Computed values

orthorhombic germanium selenide, Ru atom occupying a Ge lattice site by DD-RSH-CAM (remark: a charge may not be stable) → classical hole capture barrier from the configuration coordinate diagram (initial charge -1) 0.25 eV
2H-molybdenum disulfide (P6_3/mmc), C atom occupying a Mo lattice site by DD-RSH-CAM → classical activation energy for non-radiative electron capture by a centre of charge 0 2.25 eV